crystal, system, functional, remark, result
a free-standing (001) film of 8 cation layers cut from monoclinic (P21/c) HfO2, bare, r2SCAN+rVV10, not checked against measurements, mean d(M–O_2c) at the surface 2.03 angstrom; mean net Bader charge of surface O coordinated to 2 metal atoms -1.28 e; mean d(M–O_3c) at the surface 2.04 angstrom; mean net Bader charge of surface O coordinated to 3 metal atoms -1.27 e; mean d(M–O_4c) at the surface 2.23 angstrom; mean net Bader charge of surface O coordinated to 4 metal atoms -1.37 e
M-phase (P21/c) Hf0.5Zr0.5O2 (111) film with 8 layers of metal ions and vacuum on both sides, "Hf and Zr in alternate planes, in-plane lattice relaxed, with areas as cut, bare", r2SCAN+rVV10, not checked against measurements, "avg. O bond length (O CN = 2, lower-E_vac side) 1.99 angstrom; average net charge from Bader partitioning for oxygen bonded to 2 cations at the surface with the lower vacuum energy level -1.26 e; avg. O bond length (O CN = 3, lower-E_vac side) 2.14 angstrom; average net charge from Bader partitioning for oxygen bonded to 3 cations at the surface with the lower vacuum energy level -1.33 e; avg. O bond length (O CN = 4, lower-E_vac side) 2.20 angstrom; average net charge from Bader partitioning for oxygen bonded to 4 cations at the surface with the lower vacuum energy level -1.35 e"
Pca2_1 ZrO2 (001) slab in vacuum (6 cation layers), "polar axis c, with 1 H2O taken up on each face and 1 × (H⁺ taken off on the positive face and H⁺ added on the negative face) per 27 Å² cell", r2SCAN+rVV10, not checked against measurements, average metal–oxygen bond distance for O bonded to 2 cations at the positively poled surface 2.00 angstrom; average q_Bader of O bound to 2 cations (P+ face) -1.29 e; average metal–oxygen bond distance for O bonded to 4 cations at the positively poled surface 2.22 angstrom; average q_Bader of O bound to 4 cations (P+ face) -1.37 e; ⟨d(M–OH)⟩ for μ_2-OH on the P+ face 2.25 angstrom; ⟨q_Bader⟩ for OH coordinated by 2 cations on the positive polar face -0.71 e